Computed values

[DFT-LDA] In3 S4 in I4_1/amd, tetragonal: density of states within about 0.4 eV of the Fermi level = 0.320 states/eV per atom
[HSE12s] In1 Pd1 Pt1 Y1 in F-43m, cubic: density of states within about 0.4 eV of the Fermi level = 0.410 states/eV per atom
[r²SCAN] B1 Co2 in I4/mcm, tetragonal, Ni_Co, site fraction 1/16: density of states within about 0.4 eV of the Fermi level = 0.670 states/eV per atom, spin polarisation near the Fermi level = -60.84 %, net spin moment of the cell = 20.42 μB, largest spin moment on one atom = 1.512 μB
[r²SCAN] Zr4AlN2 in Cmcm: density of states within about 0.4 eV of the Fermi level = 0.389 states/eV per atom